compound; space group; case; method; remark; result
carborundum (SiC); F-43m; Li interstitial at the C-core 30° Shockley partial dislocation, Burgers vector 1/6⟨112⟩, line along ⟨110⟩, glide plane (111), core structure: glide set, with its core atoms paired along the line, one defect per 12.3 Å of line; dielectric-dependent r2SCAN hybrid on r2SCAN geometries; the same calculation in r2SCAN missed its lab check in Si; binding energy to the dislocation (positive if they attract, charge +1) 0.47 eV
gallium monoarsenide (GaAs); F-43m; Ni substituting for Ga at the As core of a 90° Shockley partial, Burgers vector 1/6⟨112⟩, line along ⟨110⟩, glide plane (111), core structure: glide set, with the double-period reconstruction, one defect per 16.0 Å of line; HSE06 on r2SCAN geometries; "the same calculation in r2SCAN missed its lab check in Si; includes the potential of a charged line, which depends on the cell"; "binding energy to the dislocation (positive if they attract, Fermi level at mid-gap, charge -2 at the core and -1 in the bulk) 0.82 eV; binding energy to the dislocation (positive if they attract, charge -1) 0.60 eV"